DFT results

## Rh-Pb compound RhPb2 in #140
r²SCAN results
lowest volume plasmon energy Ep: 12.31 eV
spectral width of the indefinite-permittivity range: 0.00 eV

## Eu3Pt7B2 (europium platinum boride) in #166
r²SCAN results
lowest volume plasmon energy Ep: 22.19 eV

## AgCuPSe4 in #82
r2SCAN+rVV10 results
lowest volume plasmon energy Ep: 16.70 eV
spectral width of the indefinite-permittivity range: 0.00 eV

## Ni-Rh-Al compound Ni3RhAl4 in #123
r²SCAN results
lowest volume plasmon energy Ep: 18.95 eV

## Ni5P4 (nickel phosphide) in #186
r²SCAN results
lowest volume plasmon energy Ep: 20.97 eV
spectral width of the indefinite-permittivity range: 0.00 eV

## Sr-Pd-Cd compound SrPdCd2 in #63
r²SCAN results
lowest volume plasmon energy Ep: 7.52 eV
spectral width of the indefinite-permittivity range: 0.00 eV

## YNi2Ge2 in I4/mmm
r²SCAN results
lowest volume plasmon energy Ep: 16.13 eV
spectral width of the indefinite-permittivity range: 0.00 eV

## Ba-Pd-Pt compound Ba8PdPt3 in #166
r2SCAN+rVV10 results
lowest volume plasmon energy Ep: 2.63 eV
transparency window width above the plasmon energy: 0.00 eV

## MgZn2-type ZrRe2
r²SCAN results
lowest volume plasmon energy Ep: 21.69 eV
spectral width of the indefinite-permittivity range: 0.00 eV

## HfZr2C2 in C2/c
r²SCAN results
lowest volume plasmon energy Ep: 17.01 eV
spectral width of the indefinite-permittivity range: 0.00 eV

## HfZr5N3 (hafnium zirconium nitride) in #65
r²SCAN results
lowest volume plasmon energy Ep: 14.80 eV
spectral width of the indefinite-permittivity range: 0.00 eV

## Ta-Ni compound Ta3Ni4 in #139
r²SCAN results
lowest volume plasmon energy Ep: 16.90 eV
spectral width of the indefinite-permittivity range: 0.00 eV

## MgPt5Ge in P4/mmm
r²SCAN results
lowest volume plasmon energy Ep: 20.34 eV

## Fe3Co4Ge2 (iron cobalt germanide) in #164
r²SCAN results
lowest volume plasmon energy Ep: 17.65 eV
spectral width of the indefinite-permittivity range: 0.00 eV

## BaRhGe3 (barium rhodium germanide) in #107
r²SCAN results
lowest volume plasmon energy Ep: 12.28 eV
spectral width of the indefinite-permittivity range: 0.00 eV

## ReSi in P213
r²SCAN results
lowest volume plasmon energy Ep: 23.60 eV

## Pt5SnP (platinum tin phosphide) in #123
r²SCAN results
lowest volume plasmon energy Ep: 18.24 eV
spectral width of the indefinite-permittivity range: 0.00 eV

## Hf5Zr2N2 in C2/m
r²SCAN results
lowest volume plasmon energy Ep: 17.23 eV

## Y2RhIr3Si4 in P-4m2
r²SCAN results
lowest volume plasmon energy Ep: 17.17 eV

## YbNi2Si2 (ytterbium nickel silicide) in #139
r²SCAN results
lowest volume plasmon energy Ep: 17.26 eV

## Cu3SbS4 in #215
r²SCAN results
lowest volume plasmon energy Ep: 18.04 eV

## Pt2Al3 in P-3m1
r²SCAN results
lowest volume plasmon energy Ep: 18.70 eV
spectral width of the indefinite-permittivity range: 0.00 eV

## Ta-Mo compound Ta7Mo in #12
r²SCAN results
lowest volume plasmon energy Ep: 20.45 eV

## Ni2Si (nickel silicide) in #189
r²SCAN results
lowest volume plasmon energy Ep: 18.48 eV
spectral width of the indefinite-permittivity range: 0.00 eV